Q: What does r²SCAN give for MgCoCu$_2$B (P4/mmm, no. 123)?
A: The E$_{form}$ is 0.07 eV per atom.

Q: What does vdW-DF2 give for Co$_2$B (Fddd, no. 70) (spins alternating (100) planes) (remark: doubtful: it includes the strain energy of another functional's geometry)?
A: The E − E(FM start) is 43.48 meV per Co atom.

Task: estimate the r²SCAN result for Nb$_2$AlSn$_3$ (Fdd2, no. 43).
Answer: density 7.170 g/cm³, average nearest-neighbor distance 2.846 Å, lattice constant a 5.670 Å, lattice constant b 18.96 Å, unit-cell parameter c 9.805 Å and mean distance between the aluminum site and the 15 closest atoms 3.355 Å

Q: What does DD-r2SCANH give for MgBi2Te4 (R-3m)?
A: The theoretical direct band gap is 1.206 eV.

Q: What does r²SCAN give for BeMg$_3$Se$_2$Te$_2$ (Pmm2, no. 25)?
A: The min. optical phonon freq. at Γ (imag. as negative) is 43.67 cm^-1.

Task: estimate the PBEsol result for Pt$_4$CoCuAl$_6$ (I4/mmm, no. 139) (+1% biaxial strain in the (001) plane).
Answer: near-Fermi-level density of states (DOS, window half-width ≈ 0.4 eV) 0.361 states/eV per atom, total energy per atom referenced to zero strain 1.122 meV/atom and average in-plane stress (σ$_{xx}$ + σ$_{yy}$)/2 (tensile > 0) 1.417 GPa

Task: estimate the LDA result for SrMg$_2$P$_2$ (I4/mmm, no. 139).
Answer: conduction-band effective mass 0.28 m_0

Q: What does r2SCAN+rVV10+SOC give for In$_2$Te$_2$ClBr (Cm, no. 8)?
A: The mean atomic volume is 34.1 Å³/atom.

Q: What does PET-OMat-S (machine-learned potential) give for Pt$_2$Ni$_3$CuAl$_6$ (Amm2, no. 38)?
A: The mean atomic volume is 13.1 Å³/atom.

Q: What does PBEsol0 give for Rb2PdH6 (Fm-3m) (remark: without LO-TO splitting)?
A: The highest-frequency Γ mode without LO–TO splitting is 2020 cm^-1.

Q: What does r²SCAN give for La3POS2 (C2/m)?
A: The mean atomic volume is 27.3 Å³/atom.

Task: estimate the PET-OMAD-S (machine-learned potential) result for TiSSe (C2) (I212121 order).
Answer: mean atomic volume 25.7 Å³/atom

Q: What does r²SCAN give for VZnCd$_2$Sn$_3$ (C2/m, no. 12) (remark: not the ground state)?
A: The theoretical band gap is 0.00 eV.

Task: estimate the RS-DDH result for NaSnCl$_3$ (Pm, no. 6).
Answer: theoretical direct band gap 5.529 eV

Task: estimate the SOGGA result for Ti$_4$Rh$_4$Bi$_3$As (P$\bar{4}$3m, no. 215).
Answer: min. optical phonon freq. at Γ (imag. as negative) 76.26 cm^-1, lowest photon energy hν with α ≥ 10 μm⁻¹ 1.563 eV, reflectance R at λ = 589 nm 63.69 %, index of refraction at 589 nm 5.417, imaginary refractive index (589 nm) 4.301 and index of refraction at 193 nm 1.211

Task: estimate the G0W0+BSE result for NaNbWO$_6$ (P$\bar{4}$2$_1$m, no. 113).
Answer: lowest direct exciton binding energy 0.619 eV, reflectance R at λ = 589 nm 15.69 % and index of refraction at 589 nm 2.312